First-principles data

formula & case & method & remark & E_seg relative to a substitutional site in bulk RhAl (negative if bound) [eV] \\
\hline
substitutional S on the Al site at the Σ3 (112)[1-10] symmetric tilt grain boundary of CsCl-type RhAl & segregation site: most compressed Al, boundary area per solute atom = 0.87 nm² & r²SCAN & not checked against measurements & -0.61 \\
Si substituting for Rh at the coincidence interface of RhAl(110) with O-terminated α-quartz SiO2(0001) & substituting on the most open Rh site, one solute atom per 1.25 nm², matched at 10:6 surface cells, rotated by 0°, SiO2 strained by 0.9% and -1.1% & r²SCAN & not checked against measurements; an idealized interface, with no sites tried inside the SiO2; the partner has distorted & -6.48 \\